formula; symmetry; functional; cell volume per atom [A^3/atom]
Ca3Ga2As4; C2/c; r2SCAN+rVV10; 23.9
SrAu2Al; P6_3/mmc, hexagonal; r2SCAN+rVV10; 23.2
yttrium oxide bromide; P4/nmm, tetragonal; vdW-DF3-opt2; 19.8
TmMgZn2; Fm-3m, cubic; DFT (r2SCAN); 18.8